Calculations on the N-vacancy pair (N_i–V_Al) in Al2Sc (space group Fd-3m) with DFT (r2SCAN) (remark: not checked against measurements) yield a ΔE_f relative to the most stable N site (Al-rich limit set by E_f = 0 for a native defect) of 1.72 eV, a ΔE_f relative to the most stable N site (Sc-rich limit set by E_f = 0 for a native defect) of 0.66 eV and a formation energy above that of the most favorable N site, for chemical potentials at the middle of their allowed range of 1.19 eV.
Calculations on interstitial N next to a vacancy of Ru in Ru2Si (space group Pnma) (vacancy on the 4c Ru site whose nearest neighbor is Si at 2.45 Å) with RPBE (remark: not checked against measurements) yield a ΔE_f relative to the most stable N site (Ru-rich limit set by E_f = 0 for a native defect) of 0.88 eV, a ΔE_f relative to the most stable N site (Si-rich limit set by E_f = 0 for a native defect) of 0.22 eV and a formation energy above that of the most favorable N site, for chemical potentials at the middle of their allowed range of 0.55 eV.
With RPBE, we obtain for off-center N on Pd's site in Pd2Al3 (space group P-3m1) (remark: not checked against measurements; a lower pair with a displaced host atom isn't counted) a ΔE_f relative to the most stable N site (Pd-rich limit set by E_f = 0 for a native defect) of 0.31 eV.
With RPBE, we obtain for the N-vacancy pair (N_i–V_Al) in Al6Re (space group Cmcm) (vacancy on the 8e Al site, in a hole beside the vacant site) (remark: not checked against measurements) a ΔE_f relative to the most stable N site (Al-rich limit set by E_f = 0 for a native defect) of 2.19 eV, a ΔE_f relative to the most stable N site (Re-rich limit set by E_f = 0 for a native defect) of 1.62 eV and a formation energy above that of the most favorable N site, for chemical potentials at the middle of their allowed range of 1.83 eV.
Calculations on the N-vacancy pair (N_i–V_Hf) in HfAl (space group Cmcm) with DFT (r2SCAN) (remark: not checked against measurements; a lower pair with a displaced host atom isn't counted; only metastable, as the same atoms are lower as a pair) yield a ΔE_f relative to the most stable N site (Hf-rich limit set by E_f = 0 for a native defect) of 3.71 eV, a ΔE_f relative to the most stable N site (Al-rich limit set by E_f = 0 for a native defect) of 2.38 eV and a formation energy above that of the most favorable N site, for chemical potentials at the middle of their allowed range of 3.04 eV.
Calculations on the N-vacancy pair (N_i–V_Al) in Al3Hf (space group I4/mmm) (vacancy on the 4d Al site, in a hole beside the vacant site, D022 structure) with DFT (r2SCAN) (remark: not checked against measurements) yield a ΔE_f relative to the most stable N site (Al-rich limit set by E_f = 0 for a native defect) of 2.01 eV, a ΔE_f relative to the most stable N site (Hf-rich limit set by E_f = 0 for a native defect) of 1.20 eV and a formation energy above that of the most favorable N site, for chemical potentials at the middle of their allowed range of 1.61 eV.
With DFT (PBEsol), we obtain for the rearranged defect originating from N_Pt in diplatinum silicide (space group I4/mmm) (remark: not checked against measurements; a host atom left its site as it relaxed) a ΔE_f relative to the most stable N site (Pt-rich limit set by E_f = 0 for a native defect) of 0.25 eV, a ΔE_f relative to the most stable N site (Si-rich limit set by E_f = 0 for a native defect) of 0.00 eV and a formation energy above that of the most favorable N site, for chemical potentials at the middle of their allowed range of 0.00 eV.